Simulation summary

yttrium dicarbide (Cmcm)
functional: r²SCAN
net moment: 0.00 μB per atom

AlLiSi$_{2}$O$_{6}$ (P4$_{3}$)
functional: r²SCAN
net moment: 0.00 μB per atom

lithium tetrabromozincate (Pmn2$_{1}$)
functional: r²SCAN
electronic permittivity: 2.98

HfW3O8 (P3m1)
functional: HSE06
energy of formation: -2.32 eV per atom

NiMn$_{3}$H (P-4m2)
functional: r²SCAN
volume: 10.8 Å³ per atom

Zn3BeS4 (Pm)
functional: r²SCAN
density-of-states mass of the electrons: 0.24 mₑ
electron mass in the lightest direction: 0.23 mₑ
electron mass in the heaviest direction: 0.27 mₑ
electrons' distance to the next band at their edge: 0.54 eV
density-of-states mass of the holes: 1.10 mₑ
hole mass in the lightest direction: 0.49 mₑ

Hf$_{4}$CaN$_{5}$ (R-3m)
functional: r²SCAN
energy of formation: -1.87 eV per atom

CaRhH (P4/mmm)
functional: r²SCAN
volume: 14.3 Å³ per atom

Cs2BrClF2 (Cmcm)
functional: r²SCAN
energy of formation: -2.00 eV per atom

TiCaK$_{2}$O$_{4}$ (I-4)
functional: HSE06
calculated band gap: 5.31 eV

LiGaCl4 (I-4)
functional: r²SCAN
density: 2.24 g/cm³
energy above competing phases: -45 meV/atom
cohesive energy: 3.21 eV/atom

Hf$_{2}$NaPS$_{2}$ (P-3m1)
functional: r²SCAN
density: 6.92 g/cm³
energy above competing phases: -9 meV/atom
cohesive energy: 5.48 eV/atom
states at Fermi level: 0.24 per eV per atom

RbZnP (P63/mmc)
functional: r2SCAN+rVV10 with independent particles and HSE06's gap, where absorption reaches 1 per μm
photon energy at which absorption reaches 1 per μm: 1.56 eV

PbCsCl$_{2}$F (P4/mmm)
functional: r²SCAN
net moment: 0.00 μB per atom

cubic yttrium sesquioxide
functional: r²SCAN
Debye mean of the sound speeds: 4.05 km/s
highest sound speed in any direction: 7.03 km/s
lowest sound speed in any direction: 3.32 km/s
acoustic impedance of a polycrystal: 34.5 MRayl
least lattice thermal conductivity at 300 K by Cahill's model: 1.08 W/(m K)

chalcopyrite silver thioaluminate
functional: HSE06+D3
energy of formation: -0.88 eV per atom